DFT results

Task: estimate the r2SCAN+U result for ZnNi3FeRuO8 (R3m).
Answer: calculated E$_g$ 0.64 eV

Q: What does r²SCAN give for Ti3RuGa2Ge3 (P21/c)?
A: The calculated E$_g$ is 0.00 eV.